HSE06+D3(BJ) run on IrNi3Se8 (P-3m1, #164), nanosheet, 2 layers finished: electronic density of states near the Fermi level (within about 0.2 eV) = 0.241 states/eV per atom
DFT (PBEsol) run on CsTe2Ti (C2/c, #15), neutral Cs self-interstitial (Cs_{i}), 32-atom cell, from the pure elements finished: defect formation energy = 0.13 eV
PET-MAD-S 1.6 (machine-learned potential) run on C2MoW (Imm2, #44) finished: formation energy = -0.21 eV per atom
DFT (PBEsol) run on (100)-oriented Al2LaNiRh surface (P4/nmm, #129), 6.4 Å film finished: work function = 3.81 eV
r2SCAN meta-GGA run on Au3Mn, film with its surfaces parallel to the (0001) planes, about 9 Å thick, with Cu for the outermost Au finished: net spin moment = 1.16 μ_B/atom
TM run on Sr8Ag (I4/mmm), (100) surface, 6.8 Å film (remark: doubtful: it includes the strain energy of another functional's geometry) finished: surface energy σ = 0.42 J/m2
r2SCAN meta-GGA run on (11-20)-oriented Ca2MgO3 surface (P-3m1, #164), 6.5 Å film finished: ionization potential = 4.08 eV
PET-OMAD-S (machine-learned potential) run on NbPd8 (I4/mmm, #139) finished: V/N = 14.7 Å3/atom